DFT results

## RbCd(NO₂)₃ (space group R3)
r2SCAN meta-GGA results
remark: signs depend on the cell's orientation
piezoelectric constant e11: 0.16 C/m2
piezoelectric constant e14: 0.02 C/m2
piezoelectric constant e15: -0.06 C/m2
piezoelectric constant e22: 0.03 C/m2
piezoelectric constant e31: -0.05 C/m2
piezoelectric constant e33: -0.01 C/m2

## BiO(IO3) (space group Pca21)
r2SCAN+rVV10 and r2SCAN results
remark: signs depend on the cell's orientation
piezoelectric constant e15: 1.17 C/m2
piezoelectric constant e24: 0.06 C/m2
piezoelectric constant e31: 1.48 C/m2
piezoelectric constant e32: 0.86 C/m2
piezoelectric constant e33: 2.65 C/m2

## SeS₂ (space group P1)
r2SCAN+rVV10 and r2SCAN results
remark: signs depend on the cell's orientation
piezoelectric constant e21: 0.03 C/m2
piezoelectric constant e22: 0.12 C/m2
piezoelectric constant e23: -0.02 C/m2
piezoelectric constant e24: 0.00 C/m2
piezoelectric constant e25: -0.03 C/m2
piezoelectric constant e26: 0.05 C/m2

## TeSe₂ (space group P1)
r2SCAN+rVV10 and r2SCAN results
remark: signs depend on the cell's orientation
piezoelectric constant e31: -0.14 C/m2
piezoelectric constant e32: -0.19 C/m2
piezoelectric constant e33: -0.33 C/m2
piezoelectric constant e34: -0.09 C/m2
piezoelectric constant e35: -0.65 C/m2
piezoelectric constant e36: 0.16 C/m2

## HgIn₄P₄S (space group R3m)
r2SCAN+rVV10 and r2SCAN results
remark: signs depend on the cell's orientation
piezoelectric constant e15: -0.08 C/m2
piezoelectric constant e22: -0.07 C/m2
piezoelectric constant e31: 0.03 C/m2
piezoelectric constant e33: 0.27 C/m2

## Na₂ZnSi₂O₆ (space group Fdd2)
r2SCAN meta-GGA results
remark: signs depend on the cell's orientation
piezoelectric constant e15: -0.29 C/m2
piezoelectric constant e24: 0.43 C/m2
piezoelectric constant e31: -0.30 C/m2
piezoelectric constant e32: 0.96 C/m2
piezoelectric constant e33: 0.28 C/m2

## AgZn₂GaO₄ (space group I-42m)
r2SCAN meta-GGA results
remark: signs depend on the cell's orientation
piezoelectric constant e14: -0.60 C/m2
piezoelectric constant e36: -0.72 C/m2

## ordered Ga₀.₅Al₀.₅Sb (space group I-42d)
r2SCAN+rVV10 and r2SCAN results
remark: signs depend on the cell's orientation
piezoelectric constant e14: -0.14 C/m2
piezoelectric constant e36: -0.15 C/m2